First-principles data

Substitutional Ti on the Bi site (site 1 of 3) in Bi$_3$SbSe$_3$Te$_3$ (space group No. 1) (1 out of 9) was studied in B3LYP, where its calculated largest spacing between adjacent energy levels near the Fermi level equals 1.407 eV, its calculated E$_{gap}$ (HOMO-LUMO) equals 1.407 eV, its total magnetic moment per cell equals 1 μ_B and its largest atomic spin magnetic moment equals 0.857 μ_B.

Within DFT-PBEsol, substitutional Si on the Sb site (5-fold site) in a sheet of BiSbTe$_3$ (1 out of 6) is found to have a calculated largest spacing between adjacent energy levels near the Fermi level of 0.222 eV and a calculated E$_{gap}$ (HOMO-LUMO) of 0.000 eV.

Within DFT-r2SCAN, ordered In$_{0.5}$Ga$_{0.5}$P$_{0.5}$As$_{0.5}$ (space group No. 156) is found to have a calculated largest spacing between adjacent energy levels near the Fermi level of 0.542 eV and a calculated E$_{gap}$ (HOMO-LUMO) of 0.542 eV.

As measured, Ba0.5Sr0.5TiO3 (alloy, Pm-3m) has an optical gap of 3.05 eV (film, spin-coated at 5500 rpm on Si(100), annealed 850 C, reflectance Tauc plot). Substitutional Ni on the Ti site in ordered Ba$_{0.5}$Sr$_{0.5}$TiO$_3$ (space group No. 38) (1 out of 8) was studied in DFT-HSE06 (remark: doubtful), where its calculated largest spacing between adjacent energy levels near the Fermi level equals 1.667 eV.